Compound  Symmetry  Method  Result
C1 Hf1 Sn1 Ti1  P$\bar{3}$m1, No. 164  r2SCAN meta-GGA  states at the Fermi level per eV per atom of its element (Hf 5d) 0.72; states at the Fermi level per eV per atom of its element (Ti 3d) 0.76; states at the Fermi level per eV per atom of its element (Sn 5s) 0.022; states at the Fermi level per eV per atom of its element (Sn 5p) 0.21; states at the Fermi level per eV per atom of its element (C 2p) 0.053
AlP3  R-3m  r2SCAN meta-GGA  elastic constant (C11) 179 GPa; elastic constant (C12) 50.9 GPa; elastic constant (C13) 33.1 GPa; elastic constant (C33) 105 GPa; elastic constant (C44) 24.6 GPa; elastic constant (C14) -2.7 GPa